Simulation summary

ordered Sc$_{0.6}$Al$_{0.4}$N (space group No. 166), -4.5% isotropic strain within the (0001) plane by AM05 => E$_{strained}$ − E$_{unstrained}$ 77.00 meV/atom, average of the two in-plane principal stresses (tension taken as positive) -29.20 GPa
cubic perovskite CsCdF3 (space group Pm-3m), +2% biaxial strain in the (001) plane, other dimensions held by PET-OMat-S (machine-learned potential) => E$_{strained}$ − E$_{unstrained}$ 5.491 meV/atom, average of the two in-plane principal stresses (tension taken as positive) 2.182 GPa
NaPt3Al (space group P6/mmm), -2% uniaxial strain along [0001] by PET-OMAD-S (machine-learned potential) => E$_{strained}$ − E$_{unstrained}$ 5.070 meV/atom, uniaxial stress σ (positive in tension) -4.805 GPa
Ti$_4$CN (space group No. 119), uniaxial [100] strain of +2%, laterally clamped by PET-MAD-S 1.6 (machine-learned potential) => E$_{strained}$ − E$_{unstrained}$ 5.579 meV/atom, uniaxial stress σ (positive in tension) 6.892 GPa
ordered Mg$_{0.75}$Zn$_{0.25}$O (space group No. 166), +0.5% axial strain in the [11$\bar{2}$0] direction by rigid-ion Morse (force field) => E$_{strained}$ − E$_{unstrained}$ 0.191 meV/atom, uniaxial stress σ (positive in tension) 1.297 GPa
TiSiO4 (space group C2), +1.5% biaxial strain in the (001) plane, other dimensions held by GGA-PBEsol (remark: doubtful) => E$_{strained}$ − E$_{unstrained}$ 6.709 meV/atom
ordered Ta$_{0.5}$Nb$_{0.5}$N (space group No. 189), [1$\bar{1}$00], [0001] shear strain component = +4.5% by SevenNet-0 (machine-learned potential) => E$_{strained}$ − E$_{unstrained}$ 10.06 meV/atom, shear stress σ$_s$ 6.421 GPa
indium monophosphide, [110], [001] shear strain component = +2.4% by PBE+D3(BJ) => E$_{strained}$ − E$_{unstrained}$ 1.940 meV/atom, shear stress σ$_s$ 1.004 GPa
beta-quartz silicon(IV) oxide, -1.5% isotropic strain within the (10$\bar{1}$0) plane by BKS (force field) => E$_{strained}$ − E$_{unstrained}$ 4.507 meV/atom, average of the two in-plane principal stresses (tension taken as positive) -3.484 GPa
HfZrMo2Si2 (space group Pmc21), +0.8% biaxial strain in the (001) plane by PET-OMat-S (machine-learned potential) => E$_{strained}$ − E$_{unstrained}$ 2.117 meV/atom, average of the two in-plane principal stresses (tension taken as positive) 2.492 GPa
Sb$_2$Se$_2$Te (space group No. 166), -1% axial strain in the [1$\bar{1}$00] direction by PBE+D3(BJ) => E$_{strained}$ − E$_{unstrained}$ 0.529 meV/atom, uniaxial stress σ (positive in tension) -0.594 GPa
GaAlO3 (space group R32), +0.5% biaxial strain in the (0001) plane by LDA => E$_{strained}$ − E$_{unstrained}$ 0.762 meV/atom, average of the two in-plane principal stresses (tension taken as positive) 2.705 GPa
cubic aluminium nitride (space group No. 216), (111)-plane biaxial strain: +2%, cell clamped out of plane by MEAM (force field) => E$_{strained}$ − E$_{unstrained}$ 13.26 meV/atom, average of the two in-plane principal stresses (tension taken as positive) 9.721 GPa
ZnSiN2 (space group P3m1), +2.4% biaxial strain in the (0001) plane by PBE+D3(BJ) => E$_{strained}$ − E$_{unstrained}$ 13.74 meV/atom, average of the two in-plane principal stresses (tension taken as positive) 8.406 GPa
ZrSnS$_2$Se$_2$, two-dimensional (2D) nanosheet, +2% uniaxial strain along the shortest lattice vector, other dimensions fixed by GGA-PBEsol => E$_{strained}$ − E$_{unstrained}$ 3.273 meV/atom, uniaxial membrane stress (negative in compression) 1.322 N/m
thortveitite-type scandium pyrosilicate, (001)-plane biaxial strain: +2%, cell clamped out of plane by rigid-ion Morse (force field) => E$_{strained}$ − E$_{unstrained}$ 10.34 meV/atom, average of the two in-plane principal stresses (tension taken as positive) 6.693 GPa